Calculated properties

## low-density non-crystalline InGaZnO4 (mass density 4.75 g/cm³), O atom (bonded to 1 In, 1 Ga and 2 Zn; to 1 Ga and 2 Zn without the defect; 2.93 Å from the defect) at interstitial H (charge -1; as H on metal; nearest metals Ga at 1.5 Å, Ga at 3.6 Å, Ga at 3.6 Å and Zn at 3.9 Å)
HSE06 on r2SCAN geometries results
remark: such values missed their lab check; a learned potential made the glass; usually not the lowest form at this charge; the sign means little, as η is near 1
¹⁷O quadrupole coupling constant (C_Q): 2.88 MHz

## amorphous oxide with a metal composition of In:Ga:Zn = 3:1:1, O atom (bonded to 1 In and 2 Ga; 3.69 Å from the defect) at interstitial H (charge +1; as a hydroxyl; nearest metals Zn at 2.4 Å, In at 2.6 Å, Ga at 2.7 Å, In at 3.1 Å and In at 3.1 Å)
HSE06 on r2SCAN geometries results
remark: such values missed their lab check; a learned potential made the glass
¹⁷O quadrupole coupling constant (C_Q): 5.37 MHz

## amorphous oxide with a metal composition of In:Ga:Zn = 2:1:1, O atom (bonded to 2 In and 1 Zn; 2.77 Å from the defect) at an O vacancy holding one H (charge +1; as H on metal; the missing O was bonded to 2 In and 1 Ga; nearest metals In at 2.1 Å, In at 2.4 Å, Zn at 2.6 Å, Ga at 2.7 Å and Zn at 3.1 Å)
HSE06 on r2SCAN geometries results
remark: such values missed their lab check; a learned potential made the glass
¹⁷O quadrupole coupling constant (C_Q): 4.95 MHz

## amorphous ternary oxide containing indium and zinc in a mole ratio of 1 to 3, O atom (bonded to 2 In and 2 Zn; 3.30 Å from the defect) at interstitial H (charge +1; as a hydroxyl; nearest metals Zn at 2.4 Å, Zn at 2.5 Å, Zn at 2.5 Å, Zn at 2.5 Å and In at 2.6 Å)
HSE06 on r2SCAN geometries results
remark: such values missed their lab check; a learned potential made the glass; the sign means little, as η is near 1
¹⁷O quadrupole coupling constant (C_Q): 2.92 MHz

## amorphous In-Ga-Zn oxide (In:Ga:Zn = 2:1:2), O atom (bonded to 1 In, 1 Ga and 1 Zn; 2.77 Å from the defect) at an O vacancy holding one H (charge +1; as H on metal; the missing O was bonded to 2 In, 1 Ga and 1 Zn; nearest metals Zn at 1.9 Å, In at 2.2 Å, Ga at 2.4 Å, In at 2.6 Å and Zn at 3.1 Å)
LAK on r2SCAN geometries results
remark: such values missed their lab check; a learned potential made the glass
¹⁷O quadrupole coupling constant (C_Q): 4.73 MHz

## amorphous ternary oxide containing gallium and zinc in a mole ratio of 2 to 1, O atom (bonded to 2 Ga and 1 Zn; 2.19 Å from the defect) at an O vacancy holding one H (charge -1; as H on metal; the missing O was bonded to 2 Ga and 2 Zn; nearest metals Ga at 1.1 Å, Ga at 1.7 Å, Zn at 2.5 Å, Ga at 3.2 Å and Zn at 3.4 Å)
r²SCAN results
remark: such values missed their lab check; a learned potential made the glass; metals trap two of the electrons, and in HSE06 such forms are almost never as stable as charge +1; includes a lasting rearrangement of the glass
¹⁷O quadrupole coupling constant (C_Q): 4.96 MHz
asymmetry ηQ of the quadrupole coupling tensor: 0.28

## amorphous Ga-Zn oxide (Ga:Zn = 1:5), O atom (bonded to 1 Ga and 3 Zn at 1.83 to 2.06 Å), defect-free, quenched sample 2
r2SCAN with semicore states results
remark: such values missed their lab check; a learned potential made the glass
¹⁷O quadrupole coupling constant (C_Q): -2.75 MHz